GdCu2Si2 (I4/mmm)
functional: r²SCAN
d ln μ/d ln V of the magnetic moment μ: 0.02
bulk modulus (K): 123 GPa